Computed values

- amorphous indium gallium zinc oxide with an atomic ratio of In:Ga:Zn = 2:1:3, H atom (neighbours Zn at 1.62 Å (which has 3 O), Zn at 1.74 Å (3 O); nearest O at 2.55 and 2.61 Å; H at 2.19 Å) at an O vacancy holding two H (charge 0; as two H on metals; the missing O was bonded to 1 In, 1 Ga and 2 Zn; nearest metals Ga at 1.9 Å, Zn at 2.1 Å, Zn at 2.1 Å, In at 2.4 Å and Zn at 3.3 Å): DFT-r2SCAN (remark: such values missed their lab check, which had only other elements; a learned potential made the glass) quadrupole coupling C_Q of ²H 0.081 MHz, field-gradient asymmetry η 0.10
- copper dibromide [No. 12]: r²SCAN+rVV10//rev-vdW-DF2 (remark: not checked against measurements; has imaginary modes; open d shells are described poorly without a U) harmonic enthalpy of formation at 298 K (from solid Cu and Br2 gas at 1 bar) -0.607 eV/atom
- gas-phase reaction between WF6 and CH3 yielding WF5 and CH3F by abstraction: ωB97M-V//ωB97X-D3(BJ) Eckart tunneling factor at the highest transition state (100 °C) 1.9, Eckart tunneling factor at the highest transition state (200 °C) 1.5, Eckart tunneling factor at the highest transition state (300 °C) 1.3, Eckart tunneling factor at the highest transition state (400 °C) 1.2
- diamond cubic elemental silicon [No. 227], Ge-vacancy complex (VSi–GeSi), net spin 1 μB at charge -1 and 0 μB at charge -2, in a metastable form at charge -1: DFT-HSE06 (remark: one vibration describes it poorly; such values missed their lab check) Huang Rhys factor (charge -1, from the geometry of charge -2) 20, effective phonon energy (charge -1, along the -1/-2 configuration coordinate) 14 meV, Huang Rhys factor (charge -2, from the geometry of charge -1) 18, effective phonon energy (charge -2, along the -1/-2 configuration coordinate) 17 meV, emission width at 0 K (hole capture at charge -2) 0.05 eV
- bare Ru(0001) surface, Br atom (bonded to Ti, and to 3 Ru of the surface; one of 2 alike) of intact adsorbed TiBr4, coverage 0.99 per nm²: PBEsol ΔSCF on r²SCAN+rVV10 geometries (remark: its lab check passed, but had no case like this; partly dissociated, with a bond stretched by over 18%) core-level Br 3d5/2 binding energy (from the Fermi level, calibrated to one measured line) 69.69 eV
- TaCl5(a) → TaCl4(a) + Cl(a) on the Si-terminated (10-12) face of TaSi2: rev-vdW-DF2 Ta-Cl distance in the transition state (breaking bond) 3.15 Å, magnitude of the transition state's imaginary frequency (rigid slab) 139 cm-1, net Bader charge on the adsorbate in the transition state -1.46 e, zero-point correction to the forward barrier -0.02 eV
- gaseous CrBr4⁺, doublet, cation of: chromium tetrabromide: ωB97X-D3(BJ) (remark: a ground state's spin is unsure) Hirshfeld charge on the Cr atom 0.47 e, Hirshfeld charge on each Br atom 0.13 e, Hirshfeld spin population on the Cr atom 1.18, Hirshfeld spin population on each Br atom -0.04
- α-Al2O3 (0001) (hydroxylated, bridging OH: 15.3 nm⁻²), Al atom (in C2H6Al; bonded to 2 C, and to 2 O of the surface) of the adsorbed product of the step O-SiMe3* + Al2Me6 → O-Al2Me5* + SiMe4 (earlier: SiMe3(NMe2) binds at O-H and loses NMe2 as HNMe2), coverage 0.73 per nm²: PBEsol ΔSCF on r²SCAN+rVV10 geometries (remark: its lab check passed, but had no case like this; its calibration, in a metal, may not carry over; the product may have lower forms) core-level Al 2p3/2 binding energy (from the vacuum level of the adsorbate-free surface, calibrated to one measured line) 77.27 eV
- aqueous conversion of [MoF(OH)3(H2O)2] (distorted octahedral, triplet) to [MoOF(OH)(H2O)2] (square pyramidal, singlet), balanced by liquid water: LC-ωPBE-D3(BJ)/SMD//B3LYP-D4 with no outer waters (remark: not checked against measurements) standard Gibbs energy change at 25 °C 38.4 kJ/mol
- gas-phase reaction Cd(OiPr)2 → Cd(OH)(OiPr) + propene: transition-state theory on ωB97M-V//PBE0-D3(BJ) (remark: not checked against measurements) log10 of the high-pressure rate constant in s⁻¹ (200 °C) -13.8, log10 of the high-pressure rate constant in s⁻¹ (300 °C) -8.9, log10 of the high-pressure rate constant in s⁻¹ (400 °C) -5.4
- the aqueous conversion of [TaO(C6H4O2)(OH)2(H2O)]⁻ (distorted octahedral, singlet, ligand bound by 2 phenolic O) to [TaO(C6H4O2)(OH)2]⁻ (square pyramidal, singlet, ligand bound by 2 phenolic O), balanced by liquid water; ligand, in any protonation state: catecholate: r²SCAN-D4/SMD//B3LYP-D4 with no outer waters (remark: not checked against measurements) standard Gibbs energy change at 25 °C 8.3 kJ/mol
- hydroxylated ZrO2(-111) in the monoclinic phase, with 4.5 bridging OH/nm², (1-ethyl-1,4-cyclohexadiene)(ethylbenzene)ruthenium adsorbed, 1.33 nm² cell: rev-vdW-DF2//r²SCAN+rVV10 (remark: not checked against measurements) molecular adsorption energy (negative if bound) -0.88 eV
- bare Cu(111), reaction RuO4 → RuO3* + O* at a full inhibitor layer of diethyl sulfide (bound by Et2S → C4H9S* + ½ H2; 2.7 per nm²), 1.48 nm² cell, gas at 10 Pa: transition-state theory on rev-vdW-DF2//r²SCAN+rVV10 (remark: not checked against measurements; from a constrained structure, not a true saddle; the inhibitors move aside, over an unknown barrier; the product can fall back, so it assumes a further step that takes 1 s; with estimated vibrations) log10 of the net rate per site in s⁻¹, ignoring competing reactions (150 °C) -6.8, log10 of the net rate per site in s⁻¹, ignoring competing reactions (250 °C) -5.3, log10 of the net rate per site in s⁻¹, ignoring competing reactions (350 °C) -4.4
- ScRu3C [No. 221], r2SCAN structure: PBEsol + Boltzmann transport with a constant mean free path (remark: the same calculation in r2SCAN missed its lab check) apparent carrier density from the size of the mean Hall coefficient at 295 K 2.04 ×10²² cm⁻³, Hall mobility at 295 K per nm of mean free path 2.48 cm²/(V s)
- ClF3 adsorbed on bare NiAl(110), coverage 1.08 per nm², reacted: split into Cl (on Al and Ni) and 3 × F (on Al), 3 Cl-F bonds opened: r²SCAN+rVV10 (remark: this method missed its lab check) reactive adsorption energy from the gas (negative if exothermic) -11.43 eV
- a-InGaZnO4 (low density, 5.53 g/cc), O atom (bonded to 2 In and 1 Zn at 1.86 to 2.12 Å), defect-free, quenched sample 3: HSE06 on r²SCAN geometries (remark: such values missed their lab check; a learned potential made the glass) quadrupole coupling C_Q of ¹⁷O 4.37 MHz